compound & case & functional & remark & N_contacts/A for Hf(film)–N(electrode) [per nm²] & minimum Hf(film)–N(electrode) interatomic distance d_min [Å] & mean separation of film Hf and electrode N atoms in contact across the interface [Å] & areal number density of zirconium–zirconium contacts between film and electrode [per nm²] & shortest contact length between film Zr and electrode Zr atoms [Å] & mean contact length d_mean between the film's zirconium and the electrode's zirconium [Å] \\
\hline
short-circuited ZrN(110)/Hf₀.₅Zr₀.₅O₂(001)/ZrN(110) capacitor with a ferroelectric Pca2_1 film & 8 cation planes thick, ordered alloy, rock-salt ZrN strained to fit the film, abrupt single-domain model, polarization counted from cubic fluorite, at the interface that the polarization points toward & r2SCAN+rVV10 & not checked against measurements; the electrode is strained by up to 6.4%; an electrode reconstructed; the film reconstructed here & 5.0 & 2.18 & 2.21 & 18.9 & 2.96 & 3.35 \\